Calculated properties

Crystal  Symmetry  Case  Functional  Remark  m_e* [mₑ]
Ge₂HfO₈Sn  Cmmm  -  HISS+SOC  -  0.33
BiLuO₈SbY  C2  -  PBEsol  -  0.36
InO₃Sb  R-3  2D slab, number of layers: 1  r2SCAN  -  0.76
Be2GeSiAsP3  P1  -  PBEsol  -  0.31
AsCd₆K₃P₅Rb₃  P31m  -  HLE17  -  0.08
ClCsK₂O  P4/mbm  -  r2SCAN  -  0.42
NaIrS2  P-3m1  -  HSEsol  -  0.38
ScSbSeTe2  C2/m  sheet, 2 layers  r2SCAN+D3(BJ)  -  0.43
ordered Ag₂CdSn₀.₅Ge₀.₅S₄  Pm  -  PBEsol  -  0.09
Cd₂Mg₃Se₃Te₃Zn  Cm  -  MS-B86bl  -  0.14
ordered Sn₀.₅Ge₀.₅Se₂  C2/c  -  N12  doubtful: the gap is so narrow that the bands may be inverted  0.35
Na2LiAu3C6  R32  -  PBEsol  -  0.29
ordered Na₀.₇₅Li₀.₂₅N₃  C2/m  -  PBEsol  -  1.12
ordered HfS₀.₅Se₁.₅  P2₁/m  2D slab, 2L  HSE06+D3(BJ)  doubtful  0.38
ordered Ba₀.₇₅Ca₀.₂₅Se  Cmmm  -  HLE17  doubtful  0.53
ordered Cd₀.₆Zn₀.₄Se₀.₆Te₀.₂S₀.₂  Cm  -  PBEsol+D3(BJ)  -  0.07
magnesium nitride (MgN₆)  Fddd  -  r2SCAN  doubtful  3.17
ordered ZrAuAl₀.₇₅Ga₀.₂₅  P-43m  -  r2SCAN  -  0.42
SnPt3S8  P2/m  -  r2SCAN  -  0.51
potassium sodium plutonium chloride (KNaPuCl₆)  Cm  -  PBEsol  doubtful  5.15
S₄Te₂W₃  Cm  -  r2SCAN+D3(BJ)  doubtful  0.52
Ba₂Ca₇Se₃Te₆  Cm  -  rev-vdW-DF2  doubtful  0.33
cesium potassium cadmium arsenide (Cs₂K₂CdAs₂)  R-3m  -  PBEsol  -  0.27
KNa4I5  Immm  -  r2SCAN+D3(BJ)-ATM  -  0.30
lithium copper oxide (Li₅CuO₄)  C2/m  -  mBJ  -  1.38
zirconium sulfide (ZrS₂)  R-3m  2D slab, number of layers: 1  r2SCAN+D3(BJ)  -  0.53
yttrium aluminum oxide (YAlO₃)  Pmc2₁  -  r2SCAN  doubtful  0.89
AgInGeO4  I-4  -  SOGGA  -  0.26
yttrium scandium indium nitride (YScInN₃)  Pmmn  -  SCAN+rVV10  -  0.42
Fr4Na3AgS4  C2/m  -  HSE06  -  0.31
I₂NbSeTe  C2/m  -  rev-vdW-DF2  -  0.63
ordered Sc₀.₄In₀.₂Ga₀.₄N  C2/m  -  TASK  -  1.22